| formula | symmetry | system | method | theoretical band gap [eV] | experimental value |
|---|---|---|---|---|---|
| pyrochlore Sn2Bi2O7 | #227 | biaxially strained by +4.5% in the (001) plane | HSE06@PBE | 3.53 | unstrained Sn2Bi2O7 (phase not stated): optical gap 2.79 eV (powder, direct-transition Tauc plot, UV-vis diffuse reflectance) |